Computed values

HfZrTiN3 (Imm2), (010) surface, 6.7 Å film by GGA-PBEsol → mean distance to the nearest neighbour 2.142 Å, distance between the film's outermost nuclei 4.607 Å, shortest distance between two atoms 2.023 Å
AlInPSb (11-20) surface (P3m1), 8.5-Å-thick slab by GGA-PBE → mean distance to the nearest neighbour 2.513 Å, distance between the film's outermost nuclei 7.712 Å, shortest distance between two atoms 2.352 Å
Ge2STe (010) surface (Cm), 16.1-Å-thick slab by GGA-PBE → mean distance to the nearest neighbour 2.532 Å, distance between the film's outermost nuclei 14.58 Å, shortest distance between two atoms 2.343 Å
WSSe (Imm2), sheet, 2 layers by PBE+D3(BJ) → mean distance to the nearest neighbour 2.450 Å, height between the outermost atoms 9.748 Å, mean spacing of the layers 6.308 Å
Pt2GeSi (100) surface (Pmn21), 7.3-Å-thick slab by GGA-PBE → mean distance to the nearest neighbour 2.421 Å, distance between the film's outermost nuclei 5.887 Å, shortest distance between two atoms 2.358 Å
MgSb2 (010) surface (P21/m), 10.1-Å-thick slab by GGA-PBEsol → mean distance to the nearest neighbour 2.857 Å, distance between the film's outermost nuclei 8.380 Å, shortest distance between two atoms 2.772 Å
CGeSi6 (11-20) surface (P3m1), 7.4-Å-thick slab by GGA-PBE → mean distance to the nearest neighbour 2.170 Å, distance between the film's outermost nuclei 6.425 Å, shortest distance between two atoms 1.805 Å
FeC2N2Te2 (C2/m), 2D sheet, 1-layer-thick film by rev-vdW-DF2 → mean distance to the nearest neighbour 1.529 Å, height between the outermost atoms 3.235 Å, lattice constant a 3.814 Å, lattice constant b 10.94 Å
GaNi2As (010) surface (Pmn21), 10.9-Å-thick slab by GGA-PBE → mean distance to the nearest neighbour 2.372 Å, distance between the film's outermost nuclei 10.33 Å, shortest distance between two atoms 2.314 Å
Sn2Mg2As3 (11-20) surface (R3m), 10.1-Å-thick slab by GGA-PBE → mean distance to the nearest neighbour 2.655 Å, distance between the film's outermost nuclei 8.710 Å, shortest distance between two atoms 2.563 Å
CoAl6 (Immm), (110) surface, 11.3 Å film by GGA-PBE → mean distance to the nearest neighbour 2.626 Å, distance between the film's outermost nuclei 9.362 Å, shortest distance between two atoms 2.479 Å
NbSiC2 (11-20) surface (R3m), 6.4-Å-thick slab by r²SCAN → mean distance to the nearest neighbour 1.886 Å, distance between the film's outermost nuclei 4.847 Å, shortest distance between two atoms 1.794 Å
NiSe (P4/nmm), 2D sheet, 1-layer-thick film by PBE+D3(BJ) (remark: doubtful) → mean distance to the nearest neighbour 2.332 Å, height between the outermost atoms 2.695 Å, lattice constant a 3.807 Å
In2O3 (0001) surface (P3121), 9.8-Å-thick slab by GGA-PBEsol → mean distance to the nearest neighbour 2.077 Å, distance between the film's outermost nuclei 9.748 Å, shortest distance between two atoms 1.977 Å
NbTaP2 (010) surface (Imm2), 8.3-Å-thick slab by GGA-PBEsol → mean distance to the nearest neighbour 2.456 Å, distance between the film's outermost nuclei 6.629 Å, shortest distance between two atoms 2.367 Å
NbTi4N5 (001) surface (Immm), 15.2-Å-thick slab by GGA-PBE → mean distance to the nearest neighbour 2.072 Å, distance between the film's outermost nuclei 13.60 Å, shortest distance between two atoms 1.965 Å